{"formula": "ordered Hf0.5Zr0.5O2", "sg": "Pc, #7", "case": "Ga_Hf–V_O center, polar orthorhombic phase, Hf and Zr in alternate (001) planes, charge 0, spin 1/2, on the O site with 2 Hf and 1 Zr at a mean 2.11 Å, about C1 symmetry, nucleus: O with 1 Ga at 1.99 Å and 2 Zr at 2.01 to 2.13 Å, 1.99 Å from the atom with the most spin", "xc": "HSE06", "remark": "this charge is never the stable one", "site-projected net spin of p character (PAW sphere) [electrons]": 0.029}